DFT results

Within GGA-PBE, orthorhombic Ba1 Bi1 Li1 S3 (Cmcm) is found to have a theoretical density of 4.97 g/cm3, an energy relative to the most stable decomposition products of -7 meV/atom and a cohesive energy of 3.77 eV per atom.
Y3InN4 (Pm-3m) was studied in r²SCAN, where its net magnetization equals 0.00 μB/atom.
monoclinic Co2 Gd1 Ni4 Si4 (C2/m) was studied in r²SCAN, where its enthalpy of formation equals -0.45 eV per atom.
CsCl-type ruthenium monosilicide was studied in HSEsol, where its mean atomic volume equals 12.0 Å³ per atom.
hexagonal Cd2 Tb1 (P6/mmm) was studied in r²SCAN (remark: 4f moments left out), where its net magnetization equals 0.05 μB/atom.
orthorhombic B1 Ni1 Ti1 (Pnma) was studied in r²SCAN, where its net magnetization equals 0.13 μB/atom.
Within r²SCAN, Y2NiPt (Amm2) is found to have an enthalpy of formation of -0.86 eV per atom.
Within r²SCAN+rVV10, orthorhombic Be3 F2 O2 (Pmc2_1) is found to have a calculated energy band gap of 8.49 eV.
triclinic Mn1 O3 V1 (P1) was studied in HSE, where its enthalpy of formation equals -2.31 eV per atom.
Within r²SCAN, GdPt4Cd (F-43m) is found to have a theoretical density of 16.01 g/cm3, an energy relative to the most stable decomposition products of -71 meV/atom, a cohesive energy of 5.51 eV per atom and an electronic DOS g(EF) of 0.33 per eV per atom.
Within r²SCAN, tetragonal Ba1 Lu1 N5 Ta2 (P4/mmm) is found to have a net magnetization of 0.00 μB/atom.
scheelite-type hafnium silicate was studied in PBE0, where its calculated energy band gap equals 7.51 eV. Experimentally, HfSiO4 (amorphous) has a band gap of 6.0 eV.
cubic Ca1 Ru2 (Fd-3m) was studied in r²SCAN, where its enthalpy of formation equals 0.10 eV per atom.
orthorhombic Bi2 Br3 Cu1 O2 (Cmcm) (gap: HSE06, wavelength: 589, thickness: 500) was studied in r²SCAN with spin-orbit coupling, by independent particles and with the shift to HSE06's gap, where its spread of the absorption onset energy E_onset between polarisations (with SOC) equals 0.42 eV, its maximum theoretical photovoltaic efficiency of a 500 nm thick absorber layer including spin-orbit coupling equals 8.3 % and its high-frequency dielectric constant in the independent-particle approximation with spin-orbit coupling equals 5.74.
tetragonal Ba1 H5 Y3 (P4/nmm) was studied in r²SCAN, where its net magnetization equals 0.00 μB/atom.
cubic Co3 Mn2 Ni1 Si2 (Pn-3m) (double counting: fixed, kelvin: 600) was studied in PBEsol+DMFT at 600 K with a fixed double counting, where its magnetic-ion contribution to the states at the poorer edge of the DMFT gap (0 if there is no gap or a wide band sets it) equals 0.0 %.
hexagonal K1 Nb3 O6 (P6_322) was studied in HSE, where its calculated energy band gap equals 0.87 eV.
tetragonal In1 K1 S2 (I-42d) was studied in GGA-PBE, where its calculated direct band gap equals 1.95 eV.
Within HSE, orthorhombic Cd1 Cs4 Se4 Sr1 (I222) is found to have a calculated energy band gap of 2.97 eV.
Within r²SCAN, Ta4B5C (Cmcm) is found to have a calculated energy band gap of 0.00 eV.
Within GGA-PBE, monoclinic iron(III) selenide (Fe2Se3) (C2/m) is found to have a largest atomic magnetic moment of 2.28 Bohr magnetons, a spontaneous magnetization of 0.00 T and a magnitude of the spin polarization at the Fermi level of 0.0 %.
Within r²SCAN+rVV10, monoclinic K1 Pd1 Rb1 S6 (C2/m) is found to have a calculated energy band gap of 1.09 eV.
monoclinic Br6 Mn1 Ru1 (C2) was studied in r²SCAN+U+rVV10, where its largest atomic magnetic moment equals 4.46 Bohr magnetons, its spontaneous magnetization equals 0.00 T and its energy by which FM order is favored over the best competing order equals -42 meV per magnetic atom.
Within HSE, tetragonal Cs1 Na1 O1 (P4/nmm) is found to have a mean atomic volume of 22.4 Å³ per atom.
tetragonal Bi2 Br3 Li1 O2 (I4/mmm) was studied in r²SCANh, where its calculated direct band gap equals 2.62 eV and its theoretical density equals 6.70 g/cm3.
Within HSE, HgPtF6 (R-3m) is found to have a calculated direct band gap of 2.45 eV.
Within rev-vdW-DF2, monoclinic Cd1 Cl1 O2 Tl1 (P2_1/m) (spin polarisation off) is found to have a mean atomic volume of 18.0 Å³ per atom.
Within r²SCAN, hexagonal Co3 La1 Ni2 (P6/mmm) is found to have an energy relative to the most stable decomposition products of 101 meV/atom and an electronic DOS g(EF) of 0.90 per eV per atom.
orthorhombic O7 Pb1 W2 (Fmm2) was studied in HSE, where its Heyd–Scuseria–Ernzerhof (HSE06) energy gap Eg equals 1.31 eV.
Within HSE06+D3, cubic Ir1 P1 Se1 (P2_13) is found to have a calculated direct band gap of 2.84 eV, a calculated band-gap energy (incl. SOC) of 2.12 eV, a theoretical density of 10.63 g/cm3 and an energy relative to the most stable decomposition products of 14 meV/atom. In the lab, it shows a density of 10.3 g/cm³ (pyrite type, 298 K, ordered, X-ray density).
Mg2PbP2 (P-3m1) was studied in r²SCAN+rVV10, where its mean atomic volume equals 22.5 Å³ per atom.
Within r²SCAN+U, orthorhombic lithium orthovanadate (Li3VO4) (Imma) (spin polarisation off) is found to have an enthalpy of formation of -2.48 eV per atom.